Crystal & Symmetry & System & Method & Result \\
\hline
Ta$_{3}$W$_{2}$CN$_{4}$ & P3m1 & - & rVV10 & density of states within about 0.2 eV of the Fermi level 0.247 states/eV per atom \\
Ni2CoSi & F-43m & - & SCAN & density of states within about 0.2 eV of the Fermi level 1.016 states/eV per atom; mean Fermi velocity 1.936 10⁵ m/s \\
NiAs-type IrSn & - & - & revTPSS & density of states within about 0.2 eV of the Fermi level 0.377 states/eV per atom; mean Fermi velocity 8.083 10⁵ m/s \\
Fe4PtPdNi2 & Cmmm & - & PBEsol & density of states within about 0.2 eV of the Fermi level 0.613 states/eV per atom; spin polarisation near the Fermi level -46.44 %; largest spin moment on one atom 2.698 μB; orbital moment of the most magnetic element 0.051 μB; shear modulus (Hill average) 96.47 GPa; Young's modulus (Hill average) 251.9 GPa \\
Ag$_{5}$Cd$_{4}$ & I4/mmm & - & PBEsol & density of states within about 0.2 eV of the Fermi level 0.266 states/eV per atom \\
Fe$_{4}$PtPd$_{3}$ & P4/mmm & - & vdW-DF-cx & density of states within about 0.2 eV of the Fermi level 0.697 states/eV per atom; spin polarisation near the Fermi level -56.45 %; largest spin moment on one atom 2.922 μB \\
Ag$_{3}$Sn & Imm2 & - & r2SCAN-L & density of states within about 0.2 eV of the Fermi level 0.289 states/eV per atom; mean Fermi velocity 10.04 10⁵ m/s; energy relative to the Pmmn structure 40.90 meV/atom \\
In$_{6}$Te$_{2}$S & C2/m & - & r2SCAN & density of states within about 0.2 eV of the Fermi level 0.274 states/eV per atom \\
NbVRu$_{4}$Zn$_{2}$ & P4/mmm & - & LDA & density of states within about 0.2 eV of the Fermi level 0.653 states/eV per atom \\
NiZr4N5 & I4/m & - & LDA (VWN) & density of states within about 0.2 eV of the Fermi level 0.510 states/eV per atom; spin polarisation near the Fermi level -36.15 %; largest spin moment on one atom 0.914 μB \\
NiAuAg$_{4}$ & P4/mmm & - & LDA & density of states within about 0.2 eV of the Fermi level 0.517 states/eV per atom \\
Au3PO4 & P-43m & - & PBEsol & density of states within about 0.2 eV of the Fermi level 0.295 states/eV per atom \\
RuCuAl4 & P4/mmm & +2.25% biaxial strain in the (001) plane & r2SCAN & density of states within about 0.2 eV of the Fermi level 0.423 states/eV per atom; mean in-plane stress, positive in tension 3.773 GPa \\
RhRu$_{7}$ & Fm$\bar{3}$m & - & LDA (VWN) & density of states within about 0.2 eV of the Fermi level 0.992 states/eV per atom \\
CoRuHf$_{3}$Si$_{4}$ & Cm & - & r2SCAN & density of states within about 0.2 eV of the Fermi level 0.503 states/eV per atom \\
La$_{2}$Au$_{3}$Al$_{4}$Ge & P$\bar{4}$m2 & under uniaxial strain of -3% in the [100] direction & r2SCAN & density of states within about 0.2 eV of the Fermi level 0.358 states/eV per atom; energy relative to the unstrained cell 5.948 meV/atom; uniaxial stress, positive in tension -3.318 GPa \\